| Crystal | System | Theory | Remark | Result |
|---|---|---|---|---|
| a-In–Ga–Zn–O with cation ratio In:Ga:Zn = 1:3:2 | O atom (bonded to 1 In, 1 Ga and 2 Zn at 1.81 to 2.48 Å), quenched sample no. 8, free of defects | r2SCAN with semicore states | such values missed their lab check; a learned potential made the glass | C_Q (e²qQ/h) of ¹⁷O -2.52 MHz |
| non-crystalline In-Ga oxide of metal composition In:Ga = 1:5 | O atom (bonded to 3 Ga; 3.39 Å from the defect) at interstitial H (charge -1; as a hydroxyl; nearest metals Ga at 2.5 Å, Ga at 2.5 Å, Ga at 2.6 Å, Ga at 2.6 Å and Ga at 3.0 Å) | r2SCAN meta-GGA | such values missed their lab check; a learned potential made the glass; metals trap two of the electrons, and in HSE06 such forms are almost never as stable as charge +1 | C_Q (e²qQ/h) of ¹⁷O 6.05 MHz; quadrupole asymmetry parameter η 0.14 |
| a-In–Ga–Zn–O with cation ratio In:Ga:Zn = 1:3:6 | O atom (bonded to 1 In, 1 Ga and 2 Zn; 3.92 Å from the defect) at interstitial H (charge +1; as a hydroxyl; nearest metals Zn at 2.3 Å, Zn at 2.4 Å, Zn at 2.5 Å, Zn at 2.6 Å and In at 2.8 Å) | r2SCAN meta-GGA | such values missed their lab check; a learned potential made the glass; includes a lasting rearrangement of the glass | C_Q (e²qQ/h) of ¹⁷O -2.46 MHz; quadrupole asymmetry parameter η 0.60 |
| amorphous Ga2O3 | O atom (bonded to 3 Ga; 3.19 Å from the defect) at interstitial H (charge -1; as a hydroxyl; nearest metals Ga at 2.4 Å, Ga at 2.4 Å, Ga at 2.9 Å, Ga at 3.3 Å and Ga at 3.4 Å) | HSE06 on r2SCAN geometries | such values missed their lab check; a learned potential made the glass; metals trap two of the electrons; includes a lasting rearrangement of the glass | C_Q (e²qQ/h) of ¹⁷O 4.43 MHz |